DFT results

According to HSE06, PbSbAsO6 (P312, No. 149) (remark: doubtful: it includes the strain energy of another functional's geometry) has an alloy formation enthalpy from the P-31m parent compounds PbSb2O6 and PbAs2O6 of 14.36 meV per atom.